DFT results

titanium vanadium oxide TiVO₄ [I4̄m2], under 16 GPa | DFT-LDA | magnetization M 0.13 μB per atom